At the r2SCAN level, the tetragonal NiRh2V5 (0 0 1) surface (space group P-4m2) shows a work function Φ of 4.71 eV.
According to r2SCAN+rVV10, CsRh4ZnAs3 (space group P4/mmm) has a calculated density of 8.06 g/cm3, a decomposition energy ΔE_d (compound minus competing phases) of 129 meV/atom, a cohesive energy per atom of 4.39 eV atom⁻¹ and a density of states at the Fermi energy of 0.18 per eV per atom.
At the r2SCAN level, the (10-11) surface of TiTa35InSi17C18 (space group P3m1) shows a surface energy γ of 2.28 J/m².
At the r2SCAN+rVV10 level, CsNaLu2Te4 (space group P63/mmc) shows an atomic volume of 33.6 Å^3/atom.
At the r2SCAN level, the trigonal Ca9O12Y2 (02-21) surface (space group P-3m1) (remark: may be polar) shows a surface energy γ of 1.21 J/m².
According to HSE06, orthorhombic CaF4O4SSr2 (space group Pmma) has a magnetic moment of 0.00 Bohr magnetons per atom.
At the r2SCAN+U+rVV10 level, Cr4O5F2 (space group P1) shows a modulus of rigidity (G) of 51 GPa and a Young modulus of 131 GPa.
According to r2SCAN+rVV10, triclinic Ga6SeTe5 (space group P-1) has a calculated density of 5.33 g/cm3, a decomposition energy ΔE_d (compound minus competing phases) of 7 meV/atom and a cohesive energy per atom of 3.24 eV atom⁻¹.